Simulation summary

crystal	symmetry	theory	result
LaCo2GeSi	I4mm	r2SCAN	theoretical band gap 0.0 eV
PuTcB2	Pnma	r2SCAN	bulk modulus 189 GPa
Hf2Zr3NbN6	C2/m	r2SCAN	mean Bader basin volume (Hf) 10.7 Å³; mean Bader basin volume (Zr) 11.3 Å³; mean Bader basin volume (Nb) 12.8 Å³; mean Bader basin volume (N) 12.0 Å³
LaRhGeN	P4/nmm	r2SCAN	states at the Fermi level per eV per atom of its element (La 5d) 0.35; states at the Fermi level per eV per atom of its element (La 4f) 0.077; states at the Fermi level per eV per atom of its element (Rh 4d) 0.39; states at the Fermi level per eV per atom of its element (Ge 4s) 0.059; states at the Fermi level per eV per atom of its element (Ge 4p) 0.23; states at the Fermi level per eV per atom of its element (N 2p) 0.15
Al2GeO4F2	Pnma	HSE06	theoretical least direct gap 6.47 eV; theoretical band gap with spin-orbit coupling 6.47 eV
Bi2SeS2	R-3m	HSE06	theoretical least direct gap 1.35 eV; theoretical band gap with spin-orbit coupling 0.61 eV; theoretical least direct gap with spin-orbit coupling 0.61 eV
L21 Fe2TiAl	-	r2SCAN	nearest neighbours (Fe–Al) 2.52 Å; nearest neighbours (Fe–Ti) 2.52 Å
La5As4N	I4	r2SCAN + spin-orbit coupling	valence split off energy 0.23 eV; valence spin splitting 0.00 meV; valence spin splitting coefficient α 0.06 eV Å; conduction spin splitting 0.00 meV; conduction spin splitting coefficient α 0.07 eV Å